DFT results

Task: estimate the HSE06 result for a complex of C on a lattice site and interstitial Co in silicon (charge 0, spin 1/2, about C2v symmetry, nucleus: Si with 4 Si at 2.35 to 2.36 Å, 4.56 Å from the atom with the most spin, mean of 4 alike).
Answer: Voronoi atomic spin population ρ 0.007 electrons, N_s↑ − N_s↓ in the atom's PAW sphere 0.001 electrons and p-orbital spin population in the atom's PAW sphere 0.004 electrons

Q: What does HSE06 (relaxed in HSE06) give for an interstitial O2 molecule in amorphous InGaZnO4 (cooled at 270 K/ps) (at a site beside a void where it rests at charge 0 as a triplet O2 molecule, with O bonded to In at 2.60 Å, and O bonded to Zn at 2.37 Å, Fermi level at the conduction band minimum, against O2 gas) (remark: a learned potential made the glass; not checked against measurements, and a related check on crystals missed; without dispersion; one site in one model)?
A: The formation energy in charge state 0 is 1.36 eV, the formation energy in charge state -1 is 0.33 eV and the formation energy in charge state -2 is -0.28 eV.

Q: What does rev-vdW-DF2 give for SiH on Mo(111) (1.2 nm² surface supercell)?
A: The average formation energy per adsorbate at a coverage of 13.3 nm⁻², relative to gas-phase SiH4 and H2 is -1.33 eV and the average formation energy per adsorbate at a coverage of 14.1 nm⁻², relative to gas-phase SiH4 and H2 is -1.24 eV.

Task: estimate the PBE0-D3(BJ)/SMD//B3LYP-D4 with no outer waters result for the complexation of aqueous TaO(OH)3(H2O)2 by C3H6O3 to form Ta(C3H4O3)(OH)3(H2O) plus 2 H2O (ligand, in any protonation state: L-lactate) (remark: not checked against measurements, and ωB97M-V/SMD's mean absolute error on binding constants is 8.1 log units).
Answer: log10(K_eq) at T = 25 °C 10.3